Relaxed structures from a DFT study of randomly placed Hf atoms on Mo sites in Mo (Im-3m); 12.0 per 100 lattice sites

They can include metastable forms, forms that only their symmetry keeps from distorting, and reference structures, such as a clean host or a free molecule. Many lattices were held, and may come from another functional. Learned potentials proposed many of the starting structures, and made any amorphous part.

A periodic cell (24 Hf and 176 Mo atoms), relaxed in PBEsol with the lattice free:
200
Lattice="-3.1609 -6.3099 -12.6126 3.1569 -12.617 6.3061 -14.2022 -1.5786 4.7248" pbc="T T T"
Mo -4.75 -7.885 -11.04
Mo -3.208 -9.49 -9.48
Mo -6.323 -9.442 -9.443
Mo -6.34 -6.303 -9.447
Mo -3.239 -6.319 -9.448
Hf -1.623 -14.218 -7.907
Mo -7.829 -11.02 -7.88
Mo -4.737 -11.023 -7.87
Mo -1.597 -11.009 -7.912
Mo -14.135 -7.933 -7.886
Mo -4.75 -7.881 -7.904
Hf -1.624 -7.903 -7.918
Mo -11.048 -7.82 -7.903
Mo -7.865 -7.842 -7.904
Mo -4.76 -4.749 -7.878
Mo -6.327 -15.791 -6.285
Hf -12.648 -12.601 -6.319
Mo -9.474 -12.614 -6.298
Mo -6.336 -12.584 -6.267
Mo -15.777 -9.478 -6.325
Mo -6.32 -9.453 -6.299
Mo -3.213 -9.478 -6.287
Mo -12.613 -9.447 -6.321
Hf -9.455 -9.442 -6.313
Mo -12.613 -6.303 -6.299
Mo -9.475 -6.293 -6.314
Mo -6.336 -6.303 -6.316
Mo -3.207 -6.288 -6.276
Mo -3.182 -15.829 -6.238
Mo -3.173 -12.57 -6.249
Mo -14.225 -11.031 -4.755
Mo -4.777 -7.919 -4.769
Mo -7.875 -4.76 -4.765
Mo -4.768 -4.729 -4.767
Mo -7.772 -17.376 -4.695
Mo -4.692 -17.354 -4.718
Mo -1.585 -17.372 -4.703
Mo -1.633 -14.256 -4.721
Mo -14.208 -14.188 -4.712
Mo -4.74 -14.195 -4.716
Mo -11.061 -14.149 -4.697
Mo -7.825 -14.138 -4.713
Mo -11.04 -11.016 -4.67
Mo -7.856 -11.048 -4.702
Mo -4.745 -11.045 -4.728
Mo -1.65 -11.004 -4.723
Mo -14.152 -7.873 -4.738
Mo -11.052 -7.852 -4.73
Mo -7.874 -7.87 -4.705
Mo -1.593 -7.921 -4.743
Mo -1.596 -4.672 -4.737
Mo -6.299 -18.923 -3.155
Mo -12.603 -15.791 -3.173
Mo -12.586 -12.595 -3.197
Mo -6.318 -12.614 -3.154
Mo -12.603 -9.466 -3.188
Mo -9.46 -9.464 -3.163
Mo -3.186 -9.48 -3.159
Mo -15.819 -6.289 -3.194
Mo -12.587 -6.265 -3.184
Mo -9.463 -6.32 -3.156
Mo -6.338 -6.318 -3.172
Hf -3.19 -6.325 -3.15
Mo -6.32 -3.165 -3.155
Mo -3.18 -3.183 -3.176
Mo -9.448 -18.935 -3.133
Hf -9.446 -15.764 -3.142
Mo -6.292 -15.769 -3.144
Mo -3.168 -15.781 -3.13
Mo -0.036 -15.769 -3.103
Mo -9.453 -12.603 -3.124
Mo -3.19 -12.62 -3.133
Hf -0.005 -12.635 -3.146
Mo -6.318 -9.473 -3.148
Mo -0.064 -9.506 -3.14
Mo -4.721 -17.34 -1.583
Mo -1.637 -14.268 -1.571
Mo -4.74 -14.201 -1.596
Mo -14.21 -11.067 -1.586
Mo -10.998 -11.062 -1.596
Mo -4.758 -11.066 -1.594
Mo -7.878 -11.037 -1.58
Mo -1.657 -11.014 -1.58
Mo -4.808 -7.952 -1.59
Mo -11.003 -7.869 -1.635
Mo -7.903 -7.904 -1.594
Mo -1.554 -7.927 -1.571
Hf -14.199 -7.806 -1.594
Mo -11.074 -4.761 -1.565
Mo -7.887 -4.793 -1.584
Mo -14.221 -4.711 -1.569
Mo -4.802 -4.691 -1.59
Mo -1.542 -4.683 -1.567
Hf -1.579 -1.576 -1.571
Mo -7.831 -17.351 -1.542
Mo -14.238 -17.331 -1.544
Mo -10.995 -17.324 -1.517
Hf -14.177 -14.169 -1.54
Mo -11.042 -14.16 -1.543
Mo -7.853 -14.162 -1.549
Hf -12.627 -18.942 0.001
Mo -12.557 -15.818 0.019
Mo -9.439 -15.768 0.006
Mo -6.29 -15.764 -0.008
Mo -3.157 -15.792 -0.007
Mo -0.021 -15.772 0.011
Mo -12.555 -12.576 -0.029
Mo -9.44 -12.621 0.006
Mo -6.327 -12.613 -0.029
Mo -3.192 -12.632 0.002
Hf -0.012 -12.627 -0.006
Hf -12.581 -9.47 0.013
Mo -9.431 -9.471 -0.032
Mo -6.312 -9.476 -0.008
Mo -3.183 -9.476 -0.021
Mo -0.039 -9.485 0.027
Mo -12.59 -6.258 0.013
Mo -9.471 -6.311 -0.016
Mo -6.335 -6.314 -0.03
Hf -3.18 -6.315 -0.004
Mo -0.051 -6.291 0.015
Mo -9.466 -3.157 -0.001
Mo -6.323 -3.158 -0.003
Mo -3.198 -3.164 0.034
Mo 0 -3.192 0.026
Mo -0.03 -0.047 0.032
Mo -4.746 -14.197 1.508
Mo -7.868 -11.058 1.543
Mo -4.755 -11.029 1.524
Mo -7.882 -7.947 1.496
Mo -11.013 -7.85 1.522
Mo -11.075 -4.705 1.54
Mo -7.896 -4.684 1.494
Mo -7.916 -17.366 1.558
Mo -11.029 -17.318 1.622
Mo -1.576 -14.253 1.582
Mo -11.031 -14.216 1.572
Mo -7.919 -14.175 1.551
Mo 1.616 -14.206 1.609
Mo -10.973 -11.109 1.571
Mo 1.576 -11.051 1.635
Mo -1.589 -10.997 1.573
Mo -4.743 -7.939 1.571
Mo -1.563 -7.897 1.598
Mo -14.272 -7.833 1.565
Mo -14.181 -4.744 1.553
Mo -4.726 -4.665 1.575
Mo -1.547 -4.708 1.608
Mo -7.852 -1.597 1.614
Mo -4.731 -1.558 1.586
Mo -9.461 -15.767 3.146
Hf -6.315 -15.786 3.147
Mo -9.423 -12.653 3.125
Mo -12.597 -12.61 3.122
Mo -6.303 -12.615 3.126
Mo -0.024 -12.609 3.137
Mo -9.432 -9.456 3.111
Mo -6.304 -9.46 3.136
Mo -3.184 -9.497 3.119
Mo -0.031 -9.508 3.113
Hf -12.649 -9.428 3.112
Hf -9.467 -6.301 3.137
Hf -6.32 -6.298 3.136
Mo -3.193 -6.284 3.143
Mo -0.019 -6.258 3.103
Mo -12.618 -3.164 3.136
Mo -9.465 -3.142 3.147
Mo -6.307 -3.135 3.139
Mo -12.572 -15.827 3.176
Hf -3.152 -12.631 3.155
Mo -12.613 -6.293 3.152
Mo -11.058 -14.215 4.705
Mo -7.941 -14.218 4.722
Hf -11.021 -11.082 4.742
Mo -7.933 -11.067 4.651
Mo -4.707 -11.023 4.687
Mo -7.877 -7.944 4.712
Mo -4.672 -7.872 4.736
Hf -1.581 -7.875 4.742
Mo -11.118 -4.682 4.7
Mo -7.893 -4.639 4.72
Mo -4.697 -14.245 4.758
Mo -1.543 -14.209 4.772
Mo 1.586 -11.052 4.758
Mo -1.546 -11.022 4.759
Mo -11.094 -7.911 4.753
Mo -9.457 -15.779 6.293
Mo -9.441 -12.662 6.333
Hf -6.299 -12.629 6.305
Mo -3.148 -12.634 6.315
Mo -0.037 -12.611 6.345
Hf -6.297 -9.471 6.308
Mo -12.636 -9.431 6.309
Mo -9.436 -9.445 6.313
Mo -12.644 -6.3 6.293
Mo -11.049 -14.214 7.828
Mo -11.082 -11.061 7.829
Mo -7.875 -14.263 7.886
Mo -7.937 -11.047 7.887
Hf -9.465 -12.632 9.472

A periodic cell (24 Hf and 176 Mo atoms), relaxed in PBEsol with the lattice free:
200
Lattice="0.0018 -6.3131 -12.6236 -12.6321 -6.3138 3.158 -6.2999 12.6034 -6.2996" pbc="T T T"
Hf -7.863 4.729 -17.364
Mo -6.304 -0.006 -15.761
Mo -12.611 3.112 -15.76
Mo -6.28 3.114 -15.758
Mo -6.261 6.313 -15.753
Mo -12.648 -0.006 -15.708
Mo -9.445 0.007 -15.738
Mo -9.478 3.124 -15.746
Mo -17.368 -1.577 -14.222
Mo -14.177 -1.576 -14.21
Mo -11.042 -1.599 -14.179
Mo -7.901 -1.554 -14.178
Mo -4.704 -1.549 -14.189
Mo -14.172 1.526 -14.151
Mo -11.06 1.532 -14.204
Mo -7.864 1.525 -14.204
Mo -4.752 1.549 -14.181
Mo -11.065 4.717 -14.21
Mo -7.879 4.702 -14.246
Mo -17.366 1.535 -14.149
Mo -3.131 -3.154 -12.653
Mo -6.306 -3.143 -12.653
Mo -3.185 -0.047 -12.659
Mo -12.66 -6.275 -12.591
Mo -9.452 -6.277 -12.593
Hf -6.3 -6.301 -12.617
Hf -15.774 -3.175 -12.633
Mo -12.633 -3.155 -12.626
Mo -9.488 -3.151 -12.625
Mo -15.758 -0.024 -12.618
Mo -12.615 -0.026 -12.607
Mo -9.455 -0.021 -12.62
Mo -6.306 0.001 -12.632
Mo -15.765 3.125 -12.6
Mo -12.626 3.108 -12.628
Hf -9.472 3.122 -12.616
Mo -6.322 3.141 -12.602
Mo -9.439 6.248 -12.571
Hf -6.298 6.293 -12.606
Mo -7.947 -4.757 -11.092
Mo -11.092 -4.748 -11.067
Mo -4.664 -4.741 -11.053
Mo -1.55 -4.731 -11.072
Mo -11.07 -1.573 -11.072
Mo -7.906 -1.523 -11.112
Mo -4.709 -1.541 -11.097
Mo -14.228 -7.91 -11.039
Mo -11.122 -7.856 -11.02
Mo -7.85 -7.889 -10.986
Mo -4.686 -7.916 -11.023
Mo -14.192 -4.778 -11.034
Mo -17.339 -1.592 -11.033
Mo -14.173 -1.563 -11.03
Mo -11.068 1.524 -11.009
Mo -17.308 1.581 -11.042
Mo -14.19 1.562 -11.037
Mo -7.864 1.557 -11.018
Mo -4.741 1.573 -11.048
Mo -14.209 4.685 -11.038
Mo -11.072 4.714 -11.022
Mo -7.882 4.717 -10.998
Mo -4.71 4.702 -10.998
Mo -7.887 7.902 -10.995
Mo -3.108 -3.195 -9.567
Mo -12.637 -9.474 -9.453
Mo -12.627 -6.355 -9.494
Mo -6.34 -6.369 -9.484
Mo -3.143 -6.328 -9.474
Mo -15.838 -3.181 -9.508
Mo -12.575 -3.172 -9.509
Hf -9.473 -3.163 -9.476
Hf -6.372 -3.157 -9.547
Mo -15.801 0.001 -9.481
Mo -12.611 -0.005 -9.49
Mo -9.483 -0.009 -9.473
Mo -6.346 0.043 -9.515
Mo -3.163 0.029 -9.502
Mo -15.791 3.1 -9.478
Mo -12.62 3.071 -9.519
Mo -9.422 3.112 -9.488
Mo -6.309 3.165 -9.454
Mo -12.617 6.308 -9.512
Mo -9.418 6.324 -9.465
Mo -6.287 6.298 -9.451
Mo -6.315 9.45 -9.451
Hf -9.477 -9.482 -9.44
Mo -9.488 -6.319 -9.446
Mo -18.878 3.111 -9.425
Mo -3.212 3.173 -9.405
Mo -14.201 -7.908 -7.904
Mo -11.065 -7.887 -7.854
Mo -11.068 -4.771 -7.861
Mo -7.906 -4.81 -7.856
Hf -4.704 -4.772 -7.861
Hf -14.211 -4.744 -7.88
Mo -1.568 -4.715 -7.915
Hf -14.212 -1.594 -7.88
Mo -11.084 -1.572 -7.877
Hf -4.651 -1.579 -7.9
Hf -1.546 -1.574 -7.888
Mo -7.918 -1.536 -7.882
Mo -14.194 1.543 -7.879
Mo -11.036 1.543 -7.875
Mo -7.913 1.629 -7.916
Mo -4.708 1.638 -7.925
Mo -17.351 4.696 -7.872
Hf -14.207 4.672 -7.881
Hf -11.062 4.674 -7.898
Mo -7.839 4.718 -7.908
Mo -4.722 4.745 -7.873
Mo -10.989 7.88 -7.874
Mo -7.808 7.911 -7.896
Mo -7.877 -7.906 -7.837
Mo -17.339 1.58 -7.849
Mo -9.504 0.013 -6.356
Mo -12.585 -9.492 -6.335
Mo -6.347 -6.378 -6.306
Mo -12.54 -6.325 -6.311
Mo -9.451 -6.34 -6.311
Mo -9.521 -3.2 -6.34
Mo -6.329 -3.187 -6.282
Mo -15.79 0.011 -6.266
Mo -12.599 -0.021 -6.287
Hf -6.3 0.091 -6.325
Mo -12.671 3.037 -6.27
Mo -15.836 3.109 -6.275
Mo -9.416 3.099 -6.305
Mo -6.278 3.192 -6.319
Mo -3.147 3.176 -6.291
Mo -15.814 6.276 -6.274
Mo -6.276 6.315 -6.297
Mo -12.647 6.363 -6.253
Hf -9.384 6.358 -6.291
Mo -6.262 9.44 -6.336
Mo -9.462 9.453 -6.32
Mo -12.607 -3.165 -6.246
Mo -3.089 -3.185 -6.219
Mo -3.129 0.068 -6.235
Mo -11.067 -4.785 -4.752
Mo -7.883 -4.819 -4.777
Mo -11.1 -1.579 -4.756
Hf -7.938 -1.553 -4.764
Mo -4.691 4.764 -4.753
Mo -4.737 7.859 -4.761
Mo -11.041 -7.904 -4.729
Mo -4.694 -4.768 -4.744
Mo -14.195 -4.721 -4.701
Mo -14.228 -1.581 -4.716
Mo -4.668 -1.577 -4.721
Mo -1.548 -1.58 -4.721
Mo -17.334 1.56 -4.724
Mo -14.213 1.552 -4.722
Mo -11.087 1.554 -4.727
Mo -7.96 1.593 -4.734
Mo -4.666 1.609 -4.736
Mo -1.583 1.567 -4.714
Mo -17.355 4.684 -4.728
Mo -14.228 4.691 -4.712
Hf -11.079 4.685 -4.686
Mo -7.868 4.745 -4.715
Mo -14.154 7.799 -4.68
Mo -11.054 7.897 -4.686
Mo -7.845 7.926 -4.695
Mo -9.505 -6.344 -3.185
Mo -12.682 -3.183 -3.158
Mo -12.701 0.018 -3.17
Mo -9.514 0.052 -3.161
Mo -15.777 3.125 -3.152
Mo -3.162 3.142 -3.156
Hf -6.303 3.173 -3.161
Mo -3.156 6.294 -3.154
Mo -12.609 -6.306 -3.112
Hf -9.49 -3.244 -3.133
Hf -6.274 -3.184 -3.109
Mo -3.139 -3.138 -3.134
Mo -15.798 -0.017 -3.138
Mo -6.272 0.028 -3.124
Mo -3.11 -0.003 -3.142
Mo -12.654 3.116 -3.109
Mo -9.446 3.137 -3.113
Mo -15.772 6.27 -3.139
Mo -11.131 -4.804 -1.564
Mo -14.232 -1.6 -1.567
Mo -4.66 -1.567 -1.564
Mo -1.55 -1.561 -1.592
Hf -11.142 -1.524 -1.566
Mo -7.904 -1.521 -1.571
Mo -14.186 1.547 -1.603
Mo -11.062 1.586 -1.58
Mo -7.948 1.615 -1.588
Mo -4.667 1.598 -1.584
Mo -1.568 1.585 -1.591
Mo -7.874 -4.845 -1.532
Mo -12.629 -6.329 0.01
Mo -12.684 -3.182 0.041
Hf -9.454 -3.188 0.048
Mo -6.298 -3.125 0.026
Mo -3.17 0.037 -0.037
Mo -11.102 -4.811 1.6
Mo -12.605 -6.288 3.13

A periodic cell (24 Hf and 176 Mo atoms), relaxed in PBEsol with the lattice free:
200
Lattice="0.0003 12.6166 6.3089 -0.0026 6.308 -12.6168 -15.7769 0.001 -0.0027" pbc="T T T"
Mo -3.121 6.341 -12.572
Hf -7.96 7.798 -11.05
Mo -4.677 7.834 -11.04
Hf -14.25 7.927 -11.017
Mo -11.05 7.907 -11.028
Mo -1.589 7.895 -11.048
Mo -9.478 6.246 -9.45
Mo -12.647 6.284 -9.456
Mo -3.156 6.298 -9.454
Hf -6.306 9.448 -9.462
Mo -3.124 9.419 -9.494
Mo -12.648 9.511 -9.464
Mo -9.488 9.495 -9.464
Mo -6.281 6.253 -9.418
Mo -0.051 6.298 -9.443
Mo -0.035 9.493 -9.437
Mo -11.043 4.733 -7.883
Mo -7.879 4.708 -7.874
Mo -4.74 4.739 -7.887
Mo -1.603 4.75 -7.907
Mo -14.185 4.758 -7.892
Mo -14.198 7.872 -7.873
Hf -11.055 7.861 -7.872
Mo -4.705 7.853 -7.858
Mo -1.569 7.879 -7.903
Mo -14.236 10.984 -7.923
Mo -11.059 10.953 -7.918
Mo -1.563 11.009 -7.889
Hf -1.574 14.127 -7.873
Mo -14.199 14.177 -7.907
Mo -11.035 14.238 -7.899
Hf -7.859 14.227 -7.859
Mo -4.754 14.177 -7.89
Mo -7.918 7.837 -7.848
Mo -7.886 11.043 -7.81
Hf -4.682 11.06 -7.842
Mo -3.19 6.291 -6.35
Hf -12.618 12.545 -6.381
Mo -12.612 15.814 -6.375
Hf -15.768 3.154 -6.298
Mo -12.641 3.171 -6.261
Mo -9.446 3.176 -6.269
Mo -6.329 3.199 -6.336
Mo -3.128 3.177 -6.334
Mo -15.752 6.287 -6.336
Mo -12.631 6.288 -6.265
Mo -9.436 6.284 -6.27
Mo -6.319 6.308 -6.308
Mo -6.335 9.426 -6.276
Mo -15.738 9.459 -6.335
Mo -12.634 9.455 -6.269
Mo -9.447 9.454 -6.259
Mo -3.144 9.459 -6.311
Mo -15.772 12.544 -6.303
Mo -9.459 12.565 -6.313
Mo -15.773 15.817 -6.306
Mo -9.454 15.825 -6.305
Mo -6.308 12.6 -6.223
Mo -3.149 12.608 -6.221
Mo -6.303 15.762 -6.228
Hf -3.146 15.768 -6.211
Mo -4.781 4.718 -4.779
Mo -7.908 4.755 -4.756
Mo -4.771 7.913 -4.758
Hf -1.542 7.914 -4.77
Mo -11.029 4.724 -4.724
Mo -1.562 4.728 -4.733
Mo -14.143 4.753 -4.709
Mo -14.182 7.88 -4.724
Mo -11.041 7.867 -4.725
Mo -7.902 7.889 -4.724
Mo -14.22 10.998 -4.713
Mo -11.004 10.987 -4.71
Mo -7.877 11.022 -4.69
Mo -1.585 11.033 -4.719
Mo -4.741 11.05 -4.726
Hf -14.22 14.215 -4.703
Hf -11.016 14.203 -4.688
Mo -7.868 14.179 -4.72
Mo -4.753 14.163 -4.665
Mo -1.559 14.158 -4.68
Mo -14.219 17.34 -4.702
Mo -11.018 17.324 -4.729
Mo -7.891 17.32 -4.7
Mo -4.768 17.346 -4.671
Mo -1.564 17.387 -4.684
Mo -12.619 3.165 -3.157
Mo -9.5 3.166 -3.165
Mo -6.354 3.186 -3.151
Mo -9.482 6.301 -3.15
Mo -6.365 6.3 -3.198
Hf -3.161 6.255 -3.165
Mo -6.367 9.503 -3.173
Mo -15.759 3.145 -3.15
Mo -3.121 3.181 -3.132
Mo -15.74 6.293 -3.128
Mo -12.618 6.298 -3.146
Mo -12.607 9.416 -3.142
Mo -9.484 9.438 -3.147
Mo -15.719 9.487 -3.146
Mo -3.149 9.525 -3.149
Mo -12.652 12.514 -3.115
Mo -9.39 12.553 -3.135
Mo -6.28 12.626 -3.135
Mo -3.161 12.641 -3.126
Mo -0.047 12.594 -3.112
Mo -12.641 15.84 -3.114
Mo -9.398 15.806 -3.135
Mo -6.3 15.753 -3.124
Mo -3.167 15.78 -3.126
Mo -0.033 15.796 -3.107
Mo -14.23 1.63 -1.61
Mo -11.052 1.615 -1.628
Mo -7.964 1.588 -1.594
Mo -4.68 1.583 -1.599
Mo -1.565 1.594 -1.571
Mo -11.06 4.739 -1.594
Mo -4.736 4.733 -1.584
Mo -14.19 4.76 -1.584
Mo -7.939 4.763 -1.646
Mo -14.167 7.885 -1.594
Mo -11.046 7.883 -1.595
Mo -7.922 7.893 -1.586
Hf -4.815 7.894 -1.584
Mo -1.509 7.885 -1.583
Mo -14.195 11.014 -1.587
Mo -11.047 11.02 -1.566
Mo -7.901 11.038 -1.583
Mo -4.752 11.082 -1.617
Mo -1.541 11.081 -1.601
Mo -14.18 14.165 -1.58
Hf -11.031 14.193 -1.56
Mo -7.871 14.183 -1.586
Mo -4.735 14.214 -1.577
Mo -1.603 14.176 -1.577
Mo -1.536 4.688 -1.543
Mo -9.498 3.179 -0.061
Mo -6.32 0.003 -0.002
Mo -12.615 3.201 -0.039
Hf -6.29 3.184 -0.032
Mo -3.147 3.151 -0.008
Mo -0.037 3.199 -0.025
Mo -15.76 6.312 -0.008
Mo -12.634 6.327 -0.018
Mo -9.495 6.317 -0.024
Mo -6.354 6.302 0
Mo -3.127 6.286 0.021
Mo -15.758 9.468 -0.023
Mo -12.608 9.451 -0.02
Mo -9.475 9.465 -0.014
Mo -6.359 9.483 0.013
Hf -3.131 9.487 0.023
Mo -15.763 12.624 0
Mo -12.638 12.582 0.04
Mo -9.458 12.586 0.029
Mo -6.338 12.61 -0.049
Mo -3.116 12.602 -0.028
Mo -11.104 4.734 1.519
Mo -7.934 4.758 1.517
Mo -14.166 7.867 1.516
Mo -11.068 7.921 1.52
Mo -7.874 7.931 1.54
Mo -7.949 11.031 1.529
Mo -14.146 11.065 1.523
Mo -7.929 14.236 1.534
Hf -4.708 14.233 1.531
Mo -1.56 4.718 1.572
Mo -14.212 4.751 1.56
Mo -4.661 4.781 1.585
Mo -1.569 7.827 1.58
Mo -4.764 7.869 1.586
Mo -11.049 11.041 1.569
Mo -4.748 11.042 1.575
Mo -1.544 11.097 1.558
Mo -14.171 14.176 1.6
Mo -11.048 14.191 1.573
Mo -1.585 14.179 1.615
Mo -15.741 6.285 3.106
Mo -12.626 6.329 3.11
Hf -9.5 6.298 3.102
Mo -6.303 6.319 3.117
Mo -3.134 6.286 3.106
Hf -15.728 9.491 3.109
Mo -12.618 9.481 3.112
Mo -9.518 9.496 3.117
Mo -6.327 9.476 3.109
Mo -3.14 9.464 3.116
Mo -15.767 12.627 3.139
Mo -12.627 12.634 3.142
Mo -9.503 12.638 3.145
Hf -6.399 12.636 3.124
Mo -3.106 12.653 3.162
Mo -11.021 11.044 4.688
Mo -14.18 11.061 4.705
Mo -1.558 11.103 4.745
Mo -7.934 11.02 4.757
Hf -4.745 11.043 4.75
Hf -12.611 12.613 6.269
Mo -9.52 12.599 6.275
Mo -0.02 12.629 6.277
